First-principles data

GGA-PBEsol gives Ca3LuNP2 (Immm) a Θ$_D$ (elastic) of 425.2 K.

GGA-PBEsol predicts that MgSn2CdTe4 (P2/m) has a unit-cell parameter a of 7.429 Å, a b lattice parameter of 4.380 Å, a unit cell dimension c of 7.550 Å, a ρ of 6.350 g cm⁻³, an avg. NN distance r$_{NN}$ of 3.023 Å and a β (conventional cell) of 109.7 °.

GGA-PBEsol predicts that GeHg$_2$S$_4$ (I$\bar{4}$2m, tetragonal) has an electron effective mass of 0.16 m_e.

MVS gives FHOSr (P6$_3$mc, hexagonal) (+3% shear deformation between [1$\bar{1}$00] and [11$\bar{2}$0]) a theoretical smallest direct gap of 5.801 eV.

RPA@PBEsol gives NbMo2C2 (R-3m) (remark: doubtful: it includes the strain energy of another functional's geometry) an E$_f$ of -0.3 eV/atom.

MACE-MPA-0 (machine-learned potential) gives KNp$_2$Te$_6$ (Immm, orthorhombic) (+2% (001) biaxial strain) a mean atomic volume of 35 A^3/atom.

PET-OMat-S (machine-learned potential) predicts that Cd4Co (Ibam) has a lowest zone-center optical phonon frequency (negative if imaginary) of 31.25 1/cm.

rVV10 gives WMo2TiSe8 (P3m1) (+2.4% uniaxial strain along [11-20]) a mean atomic volume of 22 A^3/atom.

MACE-MPA-0 (machine-learned potential) gives CaCl$_6$CsSb (P312, trigonal) a bulk modulus of 9 GPa.

GGA-PBEsol predicts that GeSi$_5$Ti$_3$ (C2, monoclinic) has a mean atomic volume of 14 A^3/atom.

PET-MAD-S 1.6+D3(BJ) (machine-learned potential) predicts that CuF$_6$Rb$_2$Rh (Fm$\bar{3}$m, cubic) has a mean atomic volume of 14 A^3/atom.

DFT-LDA predicts that carbon disulfide (CS$_2$) (Pnma, orthorhombic) (remark: doubtful) has an electron effective mass of 1.43 m_e.

HSE06 hybrid DFT predicts that RbMg4As3 (P4/mmm) (on the lattice of RbMg4Sb3) has an avg. NN distance r$_{NN}$ of 2.905 Å and an average distance from the As site to the atoms in its nearest-neighbour shell of 2.786 Å.

MACE-MPA-0 (machine-learned potential) predicts that AgCuNi$_8$Sn$_2$ (P3m1, trigonal) has an E$_f$ of 0.0 eV/atom.

rVV10 predicts that C$_{16}$H$_{11}$ClO (P1, triclinic) has a direction-averaged hole mass m$_h$ (harmonic mean) of 2.539 m_e.

PBEsol+DMFT predicts that La3Cu2O7 (I4/mmm) (on the lattice of La3Pd2O7) has a maximum PM-phase persistent d-shell moment of 0.236 μB, a largest unscreened (instantaneous) d-shell local moment of 0.947 μB and a quasiparticle mass enhancement of 1.883.